Computed values

Calculations on AlF on the Al-terminated (10-11) surface of Ni2Al3 with r²SCAN+rVV10//rev-vdW-DF2 (remark: the same calculation in rev-vdW-DF2 missed its lab check) yield an adsorption energy (negative if bound) of -2.42 eV and a formation energy (against Al(s), HF(g) and H2(g)) of -1.96 eV.
Calculations on the band of the bend of CH bonded to two C (mixed with the rock of CH3 bonded to O; the 2nd highest in wavenumber of 8 such; 2 modes per cell) at the reacting site after the step O-H* + SiPh(OMe)3 → O-SiPh(OMe)2* + MeOH on (101)-oriented alpha-cristobalite SiO2 with 4.9 Q3 Si-OH surface sites per nm² (1.6 nm² supercell) with rev-vdW-DF2 (remark: not checked against measurements; the product may have lower forms) yield an infrared intensity (per cell, field normal to the surface) of 0.3 km/mol.
With r2SCAN, we obtain for the antipolar Pbca polymorph of ZrO2 containing 6.25% scandium in its cation sublattice and 3.12% hydrogen in its anion sublattice (cell and ions relaxed to zero stress, single Zr30Sc2O62H2 SQS cell) (remark: not checked against measurements) a shortest edge of the pseudocubic cell of 5.041 Å, a middle edge of the pseudocubic cell of 5.100 Å and a longest edge of the pseudocubic cell of 5.259 Å.
Calculations on the C_O–Y_Zr pair in monoclinic zirconium oxide (net charge -1, at the O lattice position having 4 Zr atoms 2.15 to 2.27 Å away) with r2SCAN (remark: such values missed their lab check) yield an initial-state O 1s binding-energy shift from the perfect crystal (one atom 2.3 Å from the defect's centre) of -0.41 eV, an initial-state O 1s binding-energy shift from the perfect crystal (one atom 2.4 Å from the defect's centre) of -0.24 eV, an initial-state O 1s binding-energy shift from the perfect crystal (one atom 2.7 Å from the defect's centre, the lower in value of 2 sorts there) of -0.46 eV, an initial-state O 1s binding-energy shift from the perfect crystal (one atom 2.7 Å from the defect's centre, the higher in value of 2 sorts there) of 1.18 eV, an initial-state O 1s binding-energy shift from the perfect crystal (one atom 2.9 Å from the defect's centre) of -0.41 eV and an initial-state O 1s binding-energy shift from the perfect crystal (one atom 3.1 Å from the defect's centre, the lower in value of 2 sorts there) of -0.59 eV.
With ωB97X-D3(BJ), we obtain for the gas-phase protolysis Rh(MeCp)(chd) + HBr → Rh(chd)Br + MeCpH (MeCpH: 1-methylcyclopentadiene, chd: 1,3-cyclohexadiene) a Rh-C distance (reacting bond in the first reactant) of 2.20 Å, a Rh-C Mayer bond order (reacting bond in the first reactant) of 1.85, a Hirshfeld charge on the Rh in the first reactant of 0.33 e, a H-Br distance (reacting bond in the second reactant) of 1.42 Å and a H-Br Mayer bond order (reacting bond in the second reactant) of 0.99.
With HSE06-D3(BJ)//r²SCAN+rVV10, we obtain for the etch step (*Si)3CH + F2(g) → (*Si)2CHF + *SiF (F2 breaking the C-Si back bond) on hydrogen-terminated 4H-SiC(000-1) with one C-H bond per top-layer C atom (0.98 nm² supercell) (remark: not checked against measurements; on the hexagonally stacked one of this polytype's two terraces) a reaction energy (from the separated reactants to the product) of -1.98 eV.
Calculations on interstitial O near the interface of amorphous SiO2 on amorphous InGaZnO4 (model 2) (0.4 Å into the amorphous SiO2 from interface 2, bonded to 2 O at charge +2, bonded to 1 Si + 2 Zn at charge -2) with TASK (remark: one site in one model; includes a wider rearrangement of the stack; the defect moves or rebonds away from this site; not converged with the cell's size; the same calculation in HSE06 missed its lab check) yield a transition level above valence band of amorphous InGaZnO4 (-1/-2) of 1.09 eV.
With r²SCAN+rVV10, we obtain for HBr adsorbed on the bare a-Al2O3 surface (a = amorphous) (coverage 0.90 × 10¹⁴ cm⁻², molecular state) (remark: one small patch, and a learned potential made the glass; at best metastable, as a reacted form is lower in r2SCAN+rVV10) a shortest bond from adsorbate Br to surface Al of 2.97 Å, a shortest hydrogen bond (Br-H···O, from the adsorbate's H to the acceptor) of 2.03 Å and a largest change in Br-H bond length on adsorption of 0.034 Å.
With HSE06 on r²SCAN geometries, we obtain for an O atom (bonded to 1 In, 2 Ga and 1 Zn; 2.91 Å from the defect) at an O vacancy with one H 3.5 Å away (charge -1; as H on metal; the missing O was bonded to 1 In, 1 Ga and 1 Zn; the metals nearest to the vacant site are Zn at 1.7 Å, In at 1.9 Å, In at 2.4 Å, Zn at 3.3 Å and In at 3.4 Å) in amorphous InGaZnO_x (In/Ga/Zn molar ratio 2/1/2) (remark: such values missed their lab check; a learned potential made the glass; it may ionize in a larger cell; metals trap two of the electrons, and in HSE06 such forms are almost never as stable as charge +1) a quadrupole coupling C_Q of ¹⁷O of 1.79 MHz.
With r2SCAN, we obtain for a free-standing 2.32 nm thick (0001) film of hexagonal vanadium disilicide (VSi2) [P6222] (thickness of 11 atomic planes) (remark: not checked against measurements; magnetic here, unlike the bulk, perhaps spuriously) an excess energy over the bulk crystal (0 K) of 0.140 eV/atom and an excess energy per nominal surface area (0 K) of 2.08 J/m².
Calculations on a metal-ferroelectric-metal stack of (111)-oriented Pca2_1 Hf0.5Zr0.5O2 and Pt(111) electrodes at zero bias (6 cation planes thick, ordered alloy, fcc Pt strained to fit the film, abrupt single-domain model, polarization counted from cubic fluorite, polarized from bottom to top, with one O vacancy just under cation plane 6 from the bottom (by its place in the cubic fluorite), on a site that is fourfold in the bulk, one per 45 Å², neutral cell, planes counted from the interface that the polarization points away from) with r²SCAN+rVV10 (remark: not checked against measurements; an electrode reconstructed) yield an out-of-plane polar cation-anion offset in cation plane 1 of 0.10 Å, an out-of-plane polar cation-anion offset in cation plane 2 of 0.14 Å, an out-of-plane polar cation-anion offset in cation plane 3 of 0.14 Å, an out-of-plane polar cation-anion offset in cation plane 4 of 0.13 Å, an out-of-plane polar cation-anion offset in cation plane 5 of 0.12 Å and an out-of-plane polar cation-anion offset in cation plane 6 of 0.45 Å.
With r²SCAN+rVV10, we obtain for the ligand transfer F* + B(OCH3)3 → OCH3* + BF(OCH3)2, which hands OCH3 to a top La atom (originally bonded to 9 F) on (0001) surface of LaF3 (surface unit cell of 1.33 nm²) (remark: the saddle covers only a later part of the step) a O-La distance at the transition state (a bond that the reaction forms) of 2.59 Å, a B-F distance at the transition state (a bond that the reaction forms) of 1.35 Å, a B-O distance at the transition state (a bond that the reaction breaks) of 2.45 Å, a F-La distance at the transition state (a bond that the reaction breaks, shorter of two) of 2.87 Å, a F-La distance at the transition state (a bond that the reaction breaks, longer of two) of 3.65 Å and a lower bound on the transition state's imaginary frequency of 52 cm-1.
Calculations on the reaction N2O* → N2* + O* on Rh(111) precovered with 3.0 PF3 per nm² (1.01 nm² cell) with r²SCAN+rVV10//rev-vdW-DF2 (remark: the same calculation in rev-vdW-DF2 missed its lab check on clean surfaces' barriers; the slab's lower magnetic state isn't used) yield an activation barrier from the adsorbed reactant of 0.00 eV, a reverse activation barrier from the separately adsorbed products of 2.82 eV, an energy of the transition state relative to the gas-phase reactant of -0.63 eV and an energy of the transition state less that on the clean surface, both relative to the gas of -0.08 eV.
Calculations on a single Ni adatom on Cu(110) under 3% of biaxial compression with transition-state theory on PBEsol with r²SCAN+rVV10's prefactor (remark: not checked against measurements; the prefactor is assumed, and may be tenfold off) yield a rate per path of exchange with a surface atom (25 °C) of 1.2e+09 s⁻¹, a rate per path of exchange with a surface atom (100 °C) of 6.7e+09 s⁻¹, a rate per path of exchange with a surface atom (250 °C) of 4.6e+10 s⁻¹ and a rate per path of exchange with a surface atom (400 °C) of 1.3e+11 s⁻¹.
With PBEsol, we obtain for Mg at the Mo/TiN coincidence phase boundary, (110) plane of Mo against the N-terminated (111) plane of TiN (area per solute 0.98 nm², supercell with 14:13 surface cells, rotation angle 0.8°, in-plane strains in TiN of 0.2% and -2.7%) (remark: the same calculation in r2SCAN missed its lab check; an idealized interface, with no sites tried inside the TiN; the fracture surfaces are metastable) a Rice-Wang change in the work of separation per solute atom (negative if embrittling) (solute on the TiN fracture surface) of -3.14 eV.
Calculations on the etch step (*Si)(*SiH)2Si• + F2(g) → (*Si)(*SiH)2SiF + F(g) (the dangling bond taking F from F2) on Si(110), with one H on each top Si atom (1.25 nm² cell) with RPBE//r²SCAN+rVV10 (remark: not checked against measurements; other bonds change too) yield a reaction energy (from the separated reactants to the separated products) of -3.62 eV, a reaction energy (from the separated reactants to the adsorbed products, before desorption) of -7.06 eV and a desorption energy of the gaseous product of 3.44 eV.
Calculations on a Si vacancy near the interface of nitrided SiO2 on Si(110) (2.7 Å deep on the Si side of interface 1, 4 Si bonds at the site) with HSE06 (remark: one site in one model; one charge is only metastable; a nearby site is lower; a lower state of another sort isn't counted; includes a wider rearrangement of the stack; its rebonding leaves an atom further out short of a bond; not converged with the cell's size; this method missed its lab check) yield a transition level above valence band of Si (+2/+1) of -0.10 eV, a transition level below conduction band of Si (+2/+1) of 1.22 eV, a transition level above valence band of amorphous SiO2 (+2/+1) of 3.38 eV and a transition level below conduction band of amorphous SiO2 (+2/+1) of 4.09 eV.
Calculations on 2H-WSe2 (P63/mmc) with a substitutional Ru_W density of 6.7×10²⁰ cm⁻³ (4.17% of the W sublattice) (bulk layered, fixed cell of the undoped crystal (r2SCAN+rVV10), periodic neutral dopants, C2v site, SOC excluded) with HSE06 on r²SCAN+rVV10 geometries (remark: not checked against measurements; another form is close in energy, and other methods may prefer it) yield a shift of the valence band edge on doping (aligned at the host's cores) of -0.121 eV, a spectral weight kept by the valence band edge of 78 %, a share of the valence band edge on Ru of 3.5 %, a shift of the conduction band edge on doping (aligned at the host's cores) of -0.061 eV, a spectral weight kept by the conduction band edge of 82 % and a share of the conduction band edge on Ru of 6.4 %.
Calculations on a bilayer of SnSSe (S-Sn-Se from the bottom) on SnSSe (Se-Sn-S from the bottom) in AcB CaB stacking (stacking written from the bottom layer up, anion sites capitalized) with rev-vdW-DF2 with spin-orbit coupling (remark: not checked against measurements) yield a valence band maximum relative to the vacuum above (at Γ) of -6.031 eV, a share of the valence band maximum on layer 1 from the bottom of 1 %, a share of the valence band maximum on layer 2 from the bottom of 99 %, a conduction band minimum relative to the vacuum above (at M) of -5.423 eV, a share of the conduction band minimum on layer 1 from the bottom of 69 % and a share of the conduction band minimum on layer 2 from the bottom of 31 %.
With PBEsol on r²SCAN geometries, we obtain for a Sn_Pd center in hexagonal palladium silicide (Pd2Si) [P-62m] (lowest of the nonequivalent sites, elemental-reference or zero-vacancy-energy bounds for the rich limits, equilibrium with other compounds disregarded) (remark: not checked against measurements) a solution energy (Pd-rich, Sn from bulk Sn) of 1.57 eV and a solution energy (Si-rich, Sn from bulk Sn) of 0.42 eV.
With optB88-vdW//rev-vdW-DF2, we obtain for the reaction Mo((CH3)3CN)2(N(CH3)2)2* → Mo(CH3C(CH2)(CH3)N)((CH3)3CN)(N(CH3)2)2* + H* on Mo(321) precovered with 9.0 NH per nm² (1.67 nm² cell) (remark: the same calculation in rev-vdW-DF2 missed its lab check on clean surfaces' barriers; the barrier may be far too high, as the path may not begin at the reactant's lowest pose; the search may have missed a lower arrangement of the layer; any barrier to entering the layer is left out) an energy of the transition state relative to the gas-phase reactant of -0.09 eV.
Calculations on a Pt_i center in gallium(III) arsenide (GaAs) (charge-state-specific ground-state geometry) with HSE06 yield a relaxation volume (charge 0) of 16.7 Å³, a slope of the formation energy with tensile biaxial strain in the (001) plane (charge 0) of -87 meV/%, a slope of the formation energy with tensile strain under uniaxial stress along [110] (charge 0, minimum over orientations) of -43 meV/% and a slope of the formation energy with tensile strain under uniaxial stress along [110] (charge 0, maximum over orientations) of -42 meV/%.
Calculations on a Ga atom (bonded to 4 O; 3.49 Å from the defect) at an O vacancy (charge 0; the missing O was bonded to 1 In, 2 Ga and 1 Zn; nearest metals Ga at 1.8 Å, In at 1.8 Å, Zn at 2.5 Å, Ga at 2.5 Å and Ga at 3.5 Å) in amorphous In-Ga-Zn oxide (In:Ga:Zn = 3:2:1) with HSE06 on r²SCAN geometries (remark: such values missed their lab check; a learned potential made the glass) yield a quadrupole coupling C_Q of ⁷¹Ga of 2.4 MHz.
Calculations on a Pd_Ti center in antiferrodistortive strontium titanium oxide (charge -1, spin 1/2, about C1 symmetry, nucleus: Sr with 12 O at 2.56 to 2.90 Å, 3.39 Å from the atom with the most spin) with r²SCAN on HSE06 geometries (remark: some of the distortion may be the host's own; the isotropic part lacks core polarization) yield an isotropic ⁸⁷Sr hyperfine coupling a of 0.81 MHz and an axial ⁸⁷Sr hyperfine coupling b (A∥ = a + 2b) of -0.03 MHz.
Calculations on the gas-phase ion-pair formation e⁻ + Co(vtms)(CO)(NO) → Co(CO)(NO)⁻ + SiMe3(vinyl)⁺ + e⁻ (vtms: vinyltrimethylsilane) with r²SCAN-D4//ωB97X-D3(BJ) (remark: not checked against measurements) yield a thermochemical threshold energy at 0 K of 9.20 eV.
Calculations on a Pt_Mg center in magnesium aluminum oxide spinel with DD-RSH-CAM yield a distance from the Pt atom to its nearest neighbour, O (charge 0) of 2.06 Å, a displacement of the Pt atom from the lattice site (charge 0) of 0.14 Å, a distance from the Pt atom to its nearest neighbour, O (charge -1) of 1.99 Å, a displacement of the Pt atom from the lattice site (charge -1) of 0.51 Å, a distance from the Pt atom to its nearest neighbour, O (charge -2) of 1.90 Å and a displacement of the Pt atom from the lattice site (charge -2) of 0.82 Å.
Calculations on the reaction Ru(tmm)* → Ru(CH2C(CH)CH2)* + H* on Al/Ru-terminated RuAl(110) (tmm: trimethylenemethane) with rev-vdW-DF2 (remark: this method puts whole depositions too far uphill) yield a reaction energy (each species adsorbed separately) of -0.18 eV.
Calculations on a Pd_Hf center in m-hafnium dioxide (charge -3, spin 1/2, about C1 symmetry, nucleus: Hf with 7 O at 2.05 to 2.32 Å, 2.91 Å from the atom with the most spin) with r²SCAN on HSE06 geometries yield a net spin on the atom (in its Voronoi cell) of -0.004 electrons.
With PBEsol on HSE06 geometries, we obtain for B on Al's site next to B on Al's site in wurtzite AlN [P63mc] (charge -1, spin 1/2, about C1 symmetry, nucleus: Al with 4 N at 1.88 to 2.01 Å, 3.18 Å from the atom with the most spin) (remark: this charge is never the stable one) a quadrupole coupling eQVzz/h of ²⁷Al of 7.85 MHz and a net spin on the atom (in its Voronoi cell) of 0.023 electrons.
Calculations on the reaction Al(CH3)2Cl* → Al(CH3)Cl* + CH3* on Al/Ni-terminated NiAl(110) precovered with 1.2 iPr-dad per nm² (1.64 nm² cell, iPr-dad: 1,4-diisopropyl-1,4-diazabutadiene) with harmonic transition-state theory on optB88-vdW//rev-vdW-DF2 (remark: the same calculation in rev-vdW-DF2 missed its lab check on clean surfaces' barriers; may be too fast, as any rise to the separated fragments isn't counted) yield a log10 of the forward rate constant in s⁻¹ (200 °C) of 6.8, a log10 of the forward rate constant in s⁻¹ (300 °C) of 7.8, a log10 of the forward rate constant in s⁻¹ (400 °C) of 8.5 and a log10 of the reaction probability per collision from the gas (300 °C, if the layer doesn't block it) of 0.0.
With r²SCAN+rVV10, we obtain for an O atom (in O2; bonded to O, and to Pt of the surface) of reacted O3 (split into O2 (on Pt) and O (on Pt)) on pristine platinum (111) substrate (adsorbed at a surface density of 0.94 × 10¹⁴ per cm²) (remark: other products may be lower) a bond length O-O of 1.39 Å, a bond length O-Pt (to the surface) of 2.00 Å and a height above the adsorbate-free surface's top heavy atom of 1.8 Å.
With r²SCAN+rVV10, we obtain for a lone Pt ad-atom on Zn(0001) (remark: this method missed its lab check on metal adatoms; the adatom is metastable, as it's lower once it enters or rearranges the surface) an adsorption energy from the free atom (negative if bound) of -4.708 eV.